Computed values

PW91 gives the (010) surface of Ti2N2O in Cmc21 (6.1 Å film) an electron affinity of 2.40 eV.